Formula; Symmetry; Case; Method; Hole conductivity effective mass (directional harmonic mean) [m_0]
SnZnS2; Cm; sheet, 3 layers; r2SCAN+D3(BJ); 1.877